Formula	Symmetry	Theory	Spin-orbit split-off energy ΔSO (r2SCAN) [eV]	r2SCAN spin splitting at the valence band maximum [meV]	Linear-in-k spin-splitting parameter of the valence band edge from r²SCAN [eV Å]	Rashba character of the spin texture around the valence band maximum in r²SCAN [%]	Proportion of spin along one axis at the top of the valence band (r2SCAN meta-GGA) [%]
MgHgCd2Se4	I-42m	r2SCAN with spin-orbit coupling	0.322	0.000	0.08	0.00	50